* SrHg4Ge3 (P4/mmm): HSE12s+SOC average volume per atom 24.3 Å^3/atom
* Si3H12AlN (R3m): LDA (remark: doubtful: it includes the strain energy of another functional's geometry) formation energy per atom -0.20 eV atom⁻¹
* Sr2Ti2Sb2OF2 (I4/mmm), -1% equibiaxial strain in (001): BLYP DOS within ~0.2 eV of E_F 0.420 states/eV per atom
* CaCo2O3 (Cmmm): GGA-PBEsol magnetization M 0.54 μ_B/atom
* face-centered cubic gold, uniaxial [110] strain of +2.4%: r²SCAN (remark: doubtful: the k-mesh, or the interpolation on it, may be too coarse) strain-induced change in total energy -1.708 meV/atom, axial stress under uniaxial loading (tensile positive) -0.380 GPa
* ZnFeCr3AlSe8 (R3m): MACE-MPA-0 (machine-learned potential) (remark: not the ground state) average volume per atom 21.2 Å^3/atom
* Ru3Rh3Al2 (Pmmm): LDA DOS within ~0.2 eV of E_F 1.132 states/eV per atom
* In2Zn2O5 (P-3m1): revTPSS (remark: doubtful: it includes the strain energy of another functional's geometry) formation energy per atom -1.32 eV atom⁻¹